When the reaction O-H* + Hf(NO3)4 → O-Hf(NO3)3* + HNO3 on methyl-functionalized amorphous SiO₂ (model of SiOCH) with 2.8 Si-CH₃/nm² and 1.4 OH/nm² (simulation cell cross-section 1.45 nm²) is calculated with r2SCAN+rVV10 (remark: one patch of a glass that a learned potential made; other bonds change too; the product isn't quite the equation's; the slab may have a lower form), the Hf–O bond length of the newly formed bond in the product is 1.91 Å.